compound & symmetry & theory & remark & formation energy from the elements [eV per atom] \\
\hline
Pb$_{3}$Zn$_{3}$Te$_{5}$Se & Cm, no. 8 & optB88-vdW & - & -0.25 \\
KRbLi$_{2}$S$_{2}$ & P4mm, no. 99 & r2SCAN meta-GGA & - & -1.42 \\
ZnZr & P4/nmm, no. 129 & vdW-DF-cx & doubtful: it includes the strain energy of another functional's geometry & -0.18 \\
Co3PtAl4 & R3 & PET-OMat-S (machine-learned potential) & - & -0.57 \\
Ba$_{2}$Sr$_{2}$AsSe$_{2}$I & P2/m, no. 10 & MS2 & doubtful: it includes the strain energy of another functional's geometry & -1.82 \\
W$_{4}$NbC$_{5}$ & Amm2, no. 38 & HSE06 hybrid DFT & - & -0.20 \\
AgRhSnS$_{4}$ & Imma, no. 74 & DFT (PBEsol) & - & -0.50 \\
AlGaNAs & Pmc2$_{1}$, no. 26 & DFT (PBEsol) & - & -0.47 \\
Sn$_{6}$STe$_{5}$ & P$\bar{3}$m1, no. 164 & MACE-MPA-0 (machine-learned potential) & - & -0.32 \\
ZrTa$_{3}$C$_{4}$ & I4/mmm, no. 139 & HSE06 hybrid DFT & - & -0.82 \\
La$_{3}$Au$_{3}$SbP$_{2}$H$_{3}$ & R3, no. 146 & SevenNet-0+D3(BJ) (machine-learned potential) & - & -0.81 \\
BaIr2Cu & R3m & r²SCAN+rVV10 & - & -0.15 \\
chalcopyrite LiInSe2 & I-42d & PET-OMat-S+D3(BJ) (machine-learned potential) & - & -0.87 \\
SrNi2Zn3 & P6/mmm & WC & - & -0.24 \\
HfPtS$_{3}$Te & P3m1, no. 156 & r2SCAN meta-GGA & doubtful: it includes the strain energy of another functional's geometry & -1.09 \\
Pb$_{2}$MnI$_{6}$ & P$\bar{3}$1m, no. 162 & rVV10 & - & -0.89 \\
Bi2H2ClI3 & P3m1 & DFT-LDA & - & -0.48 \\
MgIn$_{2}$SiO$_{6}$ & R$\bar{3}$, no. 148 & MACE-MPA-0 (machine-learned potential) & - & -2.21 \\
TaNb$_{2}$N & Cmmm, no. 65 & DFT (PBEsol) & - & -0.65 \\
SnPbCl2I2 & P-1 & rVV10 & - & -1.10 \\
Cs2KRbO4Cl2 & Cm & MACE-MPA-0 (machine-learned potential) & - & -1.43 \\
Ba$_{2}$CrNbS$_{4}$O$_{2}$ & I4/mmm, no. 139 & HSE06 hybrid DFT & not the ground state & -1.91 \\
Ga$_{3}$AlBSb$_{5}$ & R3m, no. 160 & r²SCAN+SOC & doubtful: it includes the strain energy of another functional's geometry & -0.02 \\
Sr$_{2}$SnAgN & P4/mmm, no. 123 & mBEEF & - & -0.34 \\